DFT results

Compound; Space group; System; Method; Remark; Result
Al3B5N5P3; Cm; neutral Al vacancy (site 3 of 3), 32-atom cell, μ_i = μ_i(pure element); PET-OMat-S (machine-learned potential); doubtful: it includes the strain energy of another functional's geometry; energy of formation 4.71 eV
Pt4Fe; I4/m; -; DFT-HSE06; doubtful: it includes the strain energy of another functional's geometry; ΔH_f -0.31 eV per atom
(100) BiCaLi surface; Pnma; 11.5 Å thick layer; r2SCAN+D3(BJ)-ATM; -; E_vac − E_VBM 3.50 eV
Pd3Se; Cmcm; (100) surface, 7.7 Å film; DFT-PBEsol; -; surface energy 1.53 J m⁻²
scheelite SrWO4; I41/a; (101) surface, 4.9 Å film; HISS; -; CBM depth below vacuum 1.48 eV
HfCrCo; Amm2; neutral Hf vacancy (next to 5 Co, 7 Cr and 4 Hf), 36-atom cell; TM; -; DOS within ~0.4 eV of E_F 1.120 states/eV per atom
Mg14YSn; Amm2; Ag substituting for Mg (site 4 of 7), 1 in 42; DFT-HSE06; -; DOS within ~0.4 eV of E_F 0.392 states/eV per atom
W3V13; Amm2; -; DFT-PBEsol; -; DOS within ~0.4 eV of E_F 1.379 states/eV per atom
Zr2TiNbN4; P4mm; -; DFT-HSE06; -; DOS within ~0.4 eV of E_F 0.289 states/eV per atom
(11-20) rhombohedral vanadium sesquioxide surface; -; 4.8 Å thick layer; DFT-r2SCAN; -; surface energy 1.50 J m⁻²
CrWTa4; P4/mmm; -; DFT-r2SCAN; -; average volume per atom 16.6 Å^3/atom
(11-20) ordered Cd0.25Zn0.75Te surface; R3m; 4.4 Å thick layer; HLE16; -; E_vac − E_VBM 6.89 eV
platinum; -; Ir at a substitutional site, 1 of 27 replaced; DFT-HSE06; doubtful: it includes the strain energy of another functional's geometry; ΔE_sub 0.35 eV
In2Al2PSb3; Cm; -; DFT-HSE06; -; minimum distance between any two atoms 2.392 angstrom
Cd6K3Rb3AsP5; P31m; -; DFT-PBEsol; doubtful: the gap is so narrow that the bands may be inverted; hole conductivity effective mass (directional harmonic mean) 0.058 mₑ
PtSn2S5Se; Cm; -; HSE06+D3(BJ); -; calculated E_g 1.86 eV